## (101) surface of α-cristobalite SiO₂ with 4.9 Q³ silanols/nm², band of the Si-O stretch of OH bonded to Si (mixed with the motion of the slab's own bonds; bend of OH bonded to Si; the lower in wavenumber of 2 such; one mode per cell) at the reacting site after the step O-HfI3* + H2S → O-HfI2(SH)* + HI (earlier: HfI4 binds at O-H and loses I as HI), 1.6 nm² cell
r2SCAN+rVV10 results
remark: the product may have lower forms
avg. bond length (stretching bonds): 1.614 Å
Cartesian spring constant between the bonded atoms along the internuclear axis: 28.2 eV/Å²
contrib. of named motion to band: 66 %